Computed values

## Ni2ZnGa [P4/mmm, #123]
r²SCAN results
volume: 11.8 Å³ per atom